{"formula": "InHfS₄Cl", "sg": "Pmmn", "xc": "r2SCAN+rVV10", "magnetization M [μB/atom]": 0.00}
{"formula": "Na3AsO2S2", "sg": "Cm", "xc": "r2SCAN+rVV10", "magnetization M [μB/atom]": 0.00}